Computed values

Task: estimate the harmonic transition-state theory on rev-vdW-DF2 result for the reaction CCHCH(O)CCC* → CCCCHO* + CHC* on Mo(110) (remark: this method missed its lab check on barriers).
Answer: log10(kf/s⁻¹) at 200 °C 9.2, log10(kf/s⁻¹) at 300 °C 9.9, log10(kf/s⁻¹) at 400 °C 10.4 and log10 of the backward rate constant in site⁻¹ s⁻¹ at 300 °C and unit coverages 0.4

Task: estimate the HSE06-D3(BJ)//r2SCAN+rVV10 result for the ligand transfer O* + NbF5 → O-NbF4* + F*, which hands F to a top Mg atom (originally bonded to 5 O) on (100)-oriented MgO with a clean surface (1.41 nm² surface cell) (remark: not checked against measurements; other bonds change too).
Answer: best-site reaction energy, ΔEr, with the separated reactants as the zero of energy -4.23 eV

Q: What does r2SCAN+rVV10 give for SiCl4 adsorbed on α-cristobalite SiO2(101) with 4.9 F per nm² (molecular adsorption, coverage 0.61 nm⁻²)?
A: The surface deformation energy is 0.00 eV, the adsorbate strain energy (distortion/interaction analysis) is 0.00 eV, the interaction energy between the deformed adsorbate and the deformed surface is -0.37 eV, the nonlocal correlation contribution to the adsorption energy (dispersion) is -0.25 eV, the change in zero-point energy upon adsorption is 0.01 eV and the highest harmonic vibrational frequency of the adsorbate is 617 1/cm.

Task: estimate the r2SCAN+rVV10 result for a shorted capacitor of wurtzite Al0.67Sc0.33N (0001) between N-ended ZrN(111) electrodes (8 cation planes thick, ordered alloy with zigzag chains of the rarer cation, rock-salt ZrN strained to fit the film, abrupt single-domain model) (remark: this method missed its lab check; an electrode reconstructed; includes any change in the interface's bonding).
Answer: n-type SBH difference between polarization states (away from minus toward the electrode) 0.79 eV, Φn(P away from electrode) − Φn(P toward electrode), scaled to a thick film 0.84 eV and λ_eff of the electrode/film interface 0.035 Å

Task: estimate the HSE06 result for a fluorine interstitial in Si2CN4 (silicon carbodiimide nitride) in Aea2.
Answer: F–Si nearest-neighbour bond length for charge -1 1.69 Å

Task: estimate the r2SCAN result for an O atom (bonded to 1 Ga and 3 Zn; 3.49 Å from the defect) at interstitial H (charge -1; as a hydroxyl; nearest metals Ga at 2.5 Å, Ga at 2.6 Å, Ga at 2.6 Å, Ga at 2.6 Å and In at 2.6 Å) in amorphous multicomponent oxide with In, Ga and Zn cations in a mole ratio of 1:2:1 (remark: not checked against measurements; a learned potential made the glass; metals trap two of the electrons, and in HSE06 such forms are almost never as stable as charge +1; without the cell's charged background, about 0.2 eV higher per unit of positive charge; with the core hole its sign may differ).
Answer: initial-state contribution to the O 1s binding energy shift from the average over O atoms in the defect-free film -0.44 eV and initial-state chemical shift of the O 1s XPS binding energy from the same atom's defect-free value -0.07 eV

Q: What does r2SCAN+rVV10 give for 6L MoSe2 (AbA/BcB/AbA/BcB/AbA/BcB) (stacking written from the bottom layer up, anion sites capitalized)?
A: The interlayer spacing between layers 1 and 2 from the bottom (nearest atomic planes) is 3.249 Å, the interlayer spacing between layers 2 and 3 from the bottom (nearest atomic planes) is 3.243 Å, the interlayer spacing between layers 3 and 4 from the bottom (nearest atomic planes) is 3.241 Å, the interlayer spacing between layers 4 and 5 from the bottom (nearest atomic planes) is 3.243 Å and the interlayer spacing between layers 5 and 6 from the bottom (nearest atomic planes) is 3.250 Å.

Q: What does LAK on r2SCAN geometries give for a Ga atom (bonded to 4 O; 3.81 Å from the defect) at an O vacancy holding one H (charge +1; as H on metal; the missing O was bonded to 3 Ga; nearest metals Ga at 1.8 Å, Ga at 1.8 Å, Ga at 2.6 Å, Ga at 3.1 Å and Ga at 3.4 Å) in glassy Ga2O3 (remark: such values missed their lab check; a learned potential made the glass)?
A: The quadrupole interaction constant C_Q of the ⁷¹Ga nucleus is -14.1 MHz.

Q: What does r2SCAN+rVV10 give for TiO2 with a rutile-type crystal structure ((101)-oriented film strained by 25% of its lattice mismatch with RhO2, P21/c phase) (remark: not checked against measurements)?
A: The mean bond distance around Ti is 1.952 Å, the shortest nearest-neighbour bond length at Ti sites is 1.944 Å, the Ti effective coordination number is 6, the maximum Ti displacement from the ideal position is 0.00 Å and the maximum O displacement from the ideal position is 0.01 Å.

Task: estimate the PBEsol with a finer k-mesh on r2SCAN+rVV10 geometries result for a shorted thin-film capacitor of wurtzite-structured Al0.75Y0.25N(0001) with Ta-terminated TaN(111) as top and bottom electrodes (8-cation-layer film, minority cations ordered in zigzag chains, NaCl-type TaN electrodes strained to the film's lattice, monodomain, sharp interfaces) (remark: the same calculation in HSE06 missed its lab check; the electrode is strained by up to 7.8%; an electrode reconstructed).
Answer: φBn at the interface where P points from the electrode into the film 0.73 eV, n-type SBH (polarization into the interface) 1.09 eV, φBp at the interface where P points from the electrode into the film 2.00 eV and EF − EV at the interface that the polarisation points towards 1.64 eV

Task: estimate the rev-vdW-DF2//r2SCAN+rVV10 result for the reaction O-H* + Ru(tmm)(CO)3 → O-Ru(CO)3(tmm·H)* (Ru(tmm)(CO)3 = tricarbonyl(trimethylenemethane)ruthenium) on amorphous InGaZnO4 with 6.9 OH/nm² (1.16 nm² supercell) (remark: not checked against measurements; one patch of a glass that a learned potential made; the slab has a lower form).
Answer: energy of the adsorbed products relative to the separated reactants -0.56 eV

Task: estimate the HSE06 on r2SCAN+rVV10 geometries result for rutile titanium(IV) oxide.
Answer: calculated electronic band gap 3.40 eV
In experiments on TiO2 (P42/mnm), the band gap is 3.0 eV (rutile, direct).

Task: estimate the scalar-relativistic MP2 result for the V + Zn system (two neutral atoms in free space) (energies in the center-of-mass system, collision at zero impact parameter, lowest state found) (remark: not checked against measurements).
Answer: internuclear separation at closest approach for E = 1 eV 2.024 Å, internuclear separation at closest approach for E = 3 eV 1.799 Å, internuclear separation at closest approach for E = 10 eV 1.509 Å, internuclear separation at closest approach for E = 30 eV 1.243 Å, internuclear separation at closest approach for E = 100 eV 0.967 Å and internuclear separation at closest approach for E = 300 eV 0.731 Å

Q: What does rev-vdW-DF2 on r2SCAN+rVV10 geometries give for one H2 molecule in Si4O5N2 with an amorphous structure (lowest-energy site in one cell, centered 2.89 Å from the nearest atom of the pristine glass, shortest contact H–O 2.73 Å) (remark: not checked against measurements; a learned potential made the glass)?
A: The E_sol (vs. free gas, < 0 if bound) is -0.14 eV.

Task: estimate the LAK on r2SCAN geometries result for a Ga atom (bonded to 4 O; 2.54 Å from the defect) at interstitial H (charge +1; as a hydroxyl; nearest metals Ga at 2.5 Å, Ga at 2.5 Å, In at 2.6 Å, Ga at 2.7 Å and In at 3.1 Å) in amorphous multicomponent oxide with In, Ga and Zn cations in a mole ratio of 2:2:1 (remark: such values missed their lab check; a learned potential made the glass).
Answer: quadrupole interaction constant C_Q of the ⁷¹Ga nucleus -11.7 MHz

Q: What does rev-vdW-DF2 give for PdAl2 in Fm-3m (remark: counts from a falsely ferromagnetic state of an element)?
A: The ΔEf is -0.63 eV atom⁻¹.